Computed values

Ba3Ta2TiO9 in P-3m1, trigonal, neutral Ti_Ta defect, calculated in a cell of 45 atoms by r2SCAN+SOC => N(E) within ~0.4 eV of EF 0.250 states/eV per atom
(11-20)-oriented Ba2SrZn2Ga2 surface in R-3m, rhombohedral, 11.2 Å thick film by HISS => work function φ 2.75 eV
D024 TiPt3, Be_Pt defect (site 2 of 2), 1 in every 24 substituted by HSE12 => N(E) within ~0.4 eV of EF 0.251 states/eV per atom
In3O4 in I41/amd, tetragonal by DFT-PBEsol => N(E) within ~0.4 eV of EF 0.192 states/eV per atom
Hf2Ni4ZnAl in P-3m1, (10-10) surface, 10.5 Å film by DFT-HSE06 => N(E) within ~0.2 eV of EF 0.406 states/eV per atom
Ir5Cu2 in Immm, orthorhombic by PET-OMAD-S (machine-learned potential) => bulk modulus K 294 GPa
scandium monotelluride in P63/mmc, hexagonal by DFT-r2SCAN => N(E) within ~0.4 eV of EF 0.664 states/eV per atom
Y8SiSe3S4 in R-3m, rhombohedral, Te_Se defect, 1 in every 6 substituted by DFT-PBEsol => N(E) within ~0.4 eV of EF 0.365 states/eV per atom